Computed values

HSE run on rutile (TiO2), aluminum-niobium pair (AlTi–NbTi) (remark: sensitive to the host's soft mode) finished: E_bind for Fermi level at the host's own trapped hole's level (positive means attraction) = 0.05 eV, E_bind for Fermi energy at mid-gap (positive means attraction) = 0.02 eV, E_bind for Fermi level at the host's own trapped electron's level (positive means attraction) = 0.11 eV, E_bind for neutral pair from neutral constituents (positive means attraction) = 2.86 eV